Calculated properties

Hf7Zn (space group Cmm2) by r²SCAN → E_form 0.01 eV atom⁻¹
Cs2SiB4O9 (space group C2, #5) by r²SCAN → E_form -2.67 eV atom⁻¹